| Crystal | Case | Functional | Remark | Principal ¹³⁹La hyperfine coupling of smallest magnitude [MHz] | Intermediate-magnitude principal value of the ¹³⁹La hyperfine tensor [MHz] | Lanthanum-139 principal hyperfine constant A_zz (largest in magnitude) [MHz] |
|---|---|---|---|---|---|---|
| hexagonal La2O3 | defect pair of an O monovacancy and an O monovacancy, charge -3, spin 3/2, on the O site with 4 La at a mean 2.39 Å and the O site with 4 La at a mean 2.39 Å, about C2h symmetry, nucleus: La with 7 O at 2.37 to 2.78 Å, 3.8 Å from the atom with the most spin, mean of 2 alike | HSE06 | hardly checked against measurements for such a metal; the ground state is unsure; the orbital term is left out, and may be large; the isotropic part lacks core polarization | -27.9 | -28.0 | -36.1 |